DFT results

We ran r2SCAN meta-GGA on HfO$_2$ (Pbcn, SG 60) with aluminum at 12.5% of cation sites, charge neutrality being kept by oxygen vacancies at 3.12% of oxygen sites (lattice-matched to the polar phase's (001) plane under 0% biaxial strain, own minimum-energy orientation, cation disorder from a single Hf$_{28}$Al$_4$O$_{62}$ SQS) (remark: not checked against measurements) and found that its shortest lattice parameter of the pseudocubic cell is 4.982 Å, its intermediate pseudocubic lattice parameter is 5.278 Å and its longest pseudocubic lattice parameter is 5.558 Å.
We ran DFT (PBEsol) on antipolar Pbca-HfO$_2$ with 12.5% of the host cations replaced by scandium and 3.12% of the oxygen sites left vacant to compensate (lattice-matched to the polar phase's (111) plane under +2% biaxial strain, own minimum-energy orientation, cation disorder from a single Hf$_{28}$Sc$_4$O$_{62}$ SQS) (remark: not checked against measurements) and found that its shortest lattice parameter of the pseudocubic cell is 5.070 Å, its intermediate pseudocubic lattice parameter is 5.080 Å and its longest pseudocubic lattice parameter is 5.245 Å.
When ZrO$_2$ in the monoclinic P21/c phase, anion-codoped with N (1.56% of anion sites) and H (1.56% of anion sites) (Zr$_{32}$O$_{62}$NH supercell, zero stress) is calculated with DFT (PBEsol) (remark: not checked against measurements), the shortest lattice parameter of the pseudocubic cell is 5.134 Å, the intermediate pseudocubic lattice parameter is 5.204 Å and the longest pseudocubic lattice parameter is 5.301 Å.
We ran DFT (PBEsol) on antipolar Pbca-ZrO$_2$ with 6.25% of the host cations replaced by europium and 1.56% of the oxygen sites left vacant to compensate (unstressed, disorder represented by a single Zr$_{30}$Eu$_2$O$_{63}$ quasirandom cell) (remark: not checked against measurements) and found that its shortest lattice parameter of the pseudocubic cell is 5.044 Å, its intermediate pseudocubic lattice parameter is 5.105 Å and its longest pseudocubic lattice parameter is 5.265 Å.
When antipolar orthorhombic (Pbca) ZrO2 with Gd on 12.5% of the cation sites and compensating vacancies on 3.12% of the O sites (clamped to the polar phase's (001) plane at -2% biaxial strain, in its own lowest orientation, one quasi-random Zr28Gd4O62 cell) is calculated with r2SCAN meta-GGA (remark: not checked against measurements), the shortest lattice parameter of the pseudocubic cell is 5.019 Å, the intermediate pseudocubic lattice parameter is 5.203 Å and the longest pseudocubic lattice parameter is 5.321 Å.
When antipolar Pbca-ZrO$_2$ with 6.25% of the host cations replaced by lutetium and 1.56% of the oxygen sites left vacant to compensate (lattice-matched to the polar phase's (111) plane under 0% biaxial strain, own minimum-energy orientation, cation disorder from a single Zr$_{30}$Lu$_2$O$_{63}$ SQS) is calculated with r²SCAN+rVV10 (remark: not checked against measurements), the shortest lattice parameter of the pseudocubic cell is 5.048 Å, the intermediate pseudocubic lattice parameter is 5.112 Å and the longest pseudocubic lattice parameter is 5.265 Å.
We ran HSE06 hybrid DFT on calcium and niobium co-doped HfO$_2$, monoclinic P21/c polymorph, 6.25% and 12.5% of cation sites respectively (unstressed, disorder represented by a single Hf$_{26}$Nb$_4$Ca$_2$O$_{64}$ quasirandom cell) (remark: not checked against measurements) and found that its shortest lattice parameter of the pseudocubic cell is 5.127 Å, its intermediate pseudocubic lattice parameter is 5.176 Å and its longest pseudocubic lattice parameter is 5.296 Å.
We ran DFT (PBEsol) on tetragonal (P42/nmc) HfO2 with Ca on 6.25% of the cation sites and W on 6.25% of the cation sites (stress-free, one quasi-random Hf28Ca2W2O64 cell) (remark: not checked against measurements; the tetragonal cell is distorted, and is tetragonal only on average) and found that its shortest lattice parameter of the pseudocubic cell is 5.066 Å, its intermediate pseudocubic lattice parameter is 5.070 Å and its longest pseudocubic lattice parameter is 5.225 Å.
We ran DFT (PBEsol) on Al/V-codoped HfO$_2$ in the antipolar Pbca phase, 6.25 cation% Al and 6.25 cation% V (unstressed, disorder represented by a single Hf$_{28}$Al$_2$V$_2$O$_{64}$ quasirandom cell) (remark: not checked against measurements) and found that its shortest lattice parameter of the pseudocubic cell is 4.943 Å, its intermediate pseudocubic lattice parameter is 5.018 Å and its longest pseudocubic lattice parameter is 5.173 Å.
We ran DFT-LDA on antipolar Pbca-Hf$_{0.5}$Zr$_{0.5}$O$_2$ with 3.12% of the host cations replaced by strontium and 1.56% of the oxygen sites left vacant to compensate (lattice-matched to the polar phase's (001) plane under -1% biaxial strain, own minimum-energy orientation, cation disorder from a single Zr$_{16}$Hf$_{15}$SrO$_{63}$ SQS) (remark: not checked against measurements) and found that its shortest lattice parameter of the pseudocubic cell is 4.953 Å, its intermediate pseudocubic lattice parameter is 5.069 Å and its longest pseudocubic lattice parameter is 5.155 Å.
We ran DFT-LDA on ZrO$_2$ in the monoclinic P21/c phase, anion-doped with Se on 3.12% of anion sites (Zr$_{32}$O$_{62}$Se$_2$ supercell, zero stress) (remark: not checked against measurements) and found that its shortest lattice parameter of the pseudocubic cell is 5.109 Å, its intermediate pseudocubic lattice parameter is 5.198 Å and its longest pseudocubic lattice parameter is 5.250 Å.
We ran DFT-LDA on Ba/W-codoped Hf$_{0.5}$Zr$_{0.5}$O$_2$ in the antipolar Pbca phase, 6.25 cation% Ba and 6.25 cation% W (unstressed, disorder represented by a single Hf$_{14}$Zr$_{14}$Ba$_2$W$_2$O$_{64}$ quasirandom cell) (remark: not checked against measurements) and found that its shortest lattice parameter of the pseudocubic cell is 5.021 Å, its intermediate pseudocubic lattice parameter is 5.066 Å and its longest pseudocubic lattice parameter is 5.211 Å.
We ran DFT-LDA on antipolar Pbca-Hf$_{0.5}$Zr$_{0.5}$O$_2$ with 12.5% of the host cations replaced by thulium and 3.12% of the oxygen sites left vacant to compensate (unstressed, disorder represented by a single Hf$_{14}$Zr$_{14}$Tm$_4$O$_{62}$ quasirandom cell) (remark: not checked against measurements) and found that its shortest lattice parameter of the pseudocubic cell is 5.011 Å, its intermediate pseudocubic lattice parameter is 5.069 Å and its longest pseudocubic lattice parameter is 5.198 Å.
When antipolar orthorhombic (Pbca) HfO2 with C on 1.56% of the anion sites and compensating vacancies on 1.56% of the O sites (stress-free, Hf32CO62 cell) is calculated with r2SCAN meta-GGA (remark: not checked against measurements), the shortest lattice parameter of the pseudocubic cell is 5.011 Å, the intermediate pseudocubic lattice parameter is 5.084 Å and the longest pseudocubic lattice parameter is 5.232 Å.
We ran DFT (PBEsol) on Al-doped tetragonal (P42/nmc) ZrO$_2$ with Al on 12.5% of cation sites and compensating vacancies on 3.12% of O sites (lattice-matched to the polar phase's (111) plane under +2% biaxial strain, own minimum-energy orientation, cation disorder from a single Zr$_{28}$Al$_4$O$_{62}$ SQS) (remark: not checked against measurements; the tetragonal cell is distorted, and is tetragonal only on average) and found that its shortest lattice parameter of the pseudocubic cell is 5.073 Å, its intermediate pseudocubic lattice parameter is 5.075 Å and its longest pseudocubic lattice parameter is 5.217 Å.
When ZrO$_2$ in the antipolar orthorhombic phase, space group Pbca (No. 61) (in-plane lattice fixed to the polar phase's (101) plane at +2% biaxial strain, most stable orientation of this phase) is calculated with r2SCAN meta-GGA (remark: not checked against measurements), the shortest lattice parameter of the pseudocubic cell is 5.078 Å, the intermediate pseudocubic lattice parameter is 5.173 Å and the longest pseudocubic lattice parameter is 5.303 Å.